Simulation summary

N_O in a-InGaZnO4 (cooling rate 3 K/ps), original O-site coordination: 1 Ga + 2 In at 1.84, 2.06 and 2.12 Å, respectively; DD-PBE0 (remark: a learned potential made the glass; not checked against measurements, and a related check on crystals missed; one site in one model); transition level below conduction band (+1/-1): 1.43 eV; transition level above valence band (+1/-1): 2.16 eV
O3 adsorbed on the α-quartz SiO2 (0001) surface (9.7 geminal silanols nm⁻²), adsorbed without dissociation, 0.70/nm²; RPBE-D3//r2SCAN+rVV10 (remark: the same calculation in r2SCAN+rVV10 missed its lab check); adsorption energy (negative if bound): -0.10 eV
a free-standing (100) film of 8 cation layers cut from tetragonal (P42/nmc) HfO2, indexed on a 3.6 × 3.6 × 5.2 Å cell, with 3 × (O replaced by NH) on each face per 37 Å² cell; one-shot HSE06 on r2SCAN+rVV10 orbitals and geometries (remark: not checked against measurements; it may have no barrier to the lower form; sensitive to the arrangement of H; only metastable; the k-mesh can miss a band edge); ionisation energy (mean of both faces): 5.29 eV; electron affinity (mean of both faces): 0.85 eV; calculated band gap (counting any surface states): 4.44 eV